We ran r²SCAN-D4//ωB97X-D3(BJ) on the gas-phase ligand exchange SiF4 + Al(CH3)2Cl → SiClF3 + Al(CH3)2F (remark: not checked against measurements) and found that its Δ_rH(298 K) is 32.1 kJ/mol.

When diffusion of the Si vacancy along the Σ11 (113)[1-10] symmetric tilt grain boundary in fluorite CoSi2 is calculated with PBEsol (remark: not checked against measurements), the E_seg relative to the same defect in bulk CoSi2 (negative = bound) is -1.66 eV.